At the HSE12s level, the (11-20) In1 Nb1 S2 surface (space group #187) (thickness t = 4.9 Å) (remark: doubtful: it includes the strain energy of another functional's geometry) shows an E_surf of 1.1 J/m². According to PBEsol, the (100) surface of Y2ScAu (space group Imm2) (7.1 Å film) has an E_surf of 1.2 J/m². At the r2SCAN level, the (100) Ge2 La1 Mn1 Ti1 surface (space group #119) (thickness t = 4.1 Å) (remark: doubtful: it includes the strain energy of another functional's geometry) shows an E_surf of 1.5 J/m². According to r2SCAN, the (100) Al2 As1 In3 Sb4 surface (space group #119) (thickness t = 4.5 Å) has an E_surf of 0.4 J/m². According to optB86b-vdW, the (110) Li8 Pb3 surface (space group #12) (thickness t = 12.1 Å) (remark: doubtful: it includes the strain energy of another functional's geometry) has an E_surf of 0.8 J/m². According to BEEF-vdW, the (110) Ga1 Mn2 Mo1 surface (space group #225) (thickness t = 6.2 Å) (remark: doubtful: it includes the strain energy of another functional's geometry) has an E_surf of 1.8 J/m². According to MACE-MPA-0 (machine-learned potential), the (010) O6 Sc1 Sr2 Zr1 surface (space group #14) (thickness t = 8.7 Å) has an E_surf of 0.8 J/m². According to PBEsol, the (111) surface of Po (space group Pm-3m) (11.4 Å film) has an E_surf of 0.4 J/m². According to vdW-DF3-opt2, the (110) Au1 Cu1 Pt4 surface (space group #123) (thickness t = 9.8 Å) (remark: doubtful: it includes the strain energy of another functional's geometry) has an E_surf of 2.0 J/m². According to PBEsol, the (010) copper indium sulfide surface (space group #62) (thickness t = 9.5 Å) has an E_surf of 0.5 J/m². According to MACE-MPA-0 (machine-learned potential), the (11-20) C1 Hf4 N3 surface (space group #164) (thickness t = 7.9 Å) has an E_surf of 2.3 J/m². At the r2SCAN level, the (100) trititanium aluminide surface (space group #139) (thickness t = 5.9 Å) shows an E_surf of 2.0 J/m².